Simulation summary

formula	symmetry	system	method	theoretical Eg [eV]	lab value
cuprous chromite	P6₃/mmc	biaxially strained by -0.75% in the (0001) plane	HSE06	3.09	unstrained CuCrO2 (R-3m): band gap = 3.2 eV
BaGe₅	P6/mmm	-	PBEsol	0.00	-
Ni₂Cu₄In₇Sn	Pm	-	PBEsol	0.00	-
Cr₂NiZn	P4/mmm	-	PBEsol+DMFT	0.00	-